First-principles data

r2SCAN+rVV10 run on amorphous ZnSnO3, reaction Sn-O + NH3 → Sn-NH2 + H-O of one molecule with one Sn-O bond, at one 2.06 Å bond picked as typical, with the attacked Sn bonded to 6 O, and the leaving O to 2 Zn and 2 Sn at angles of 91°, 98° and 104° to the bond, at the transition state (remark: a learned potential made the glass; other bonds change too; the attacked bond doesn't fully break) finished: distance from the attacked Sn to the leaving O = 2.19 Å, distance from the attacked Sn to the molecule's N = 2.65 Å, distance from the molecule's N to the transferred H = 1.50 Å, distance from the leaving O to the transferred H = 1.04 Å